First-principles data

* diamond cubic Si (Fd3̄m), defect pair of a substitutional Pt atom and a substitutional Te atom, charge +1, spin 1/2, about Cs symmetry, nucleus: Te with 3 Si at 2.57 Å and 1 Pt at 2.59 Å, part of the defect, 2.59 Å from the atom with the most spin: PBEsol on HSE06 geometries (remark: rough, as it's sensitive to the k-mesh; the isotropic part lacks core polarization; in a test radical the isotropic part was over 25% off the all-electron value) isotropic ¹²⁵Te hyperfine coupling a -150 MHz, anisotropic ¹²⁵Te hyperfine constant b (A∥ = a + 2b) 4.47 MHz